First-principles data

optB86b-vdW gives the (010) surface of AgInSe2 [Pna21] (8.5 Å film) (remark: doubtful: it includes the strain energy of another functional's geometry) a surface energy of 0.40 J/m2.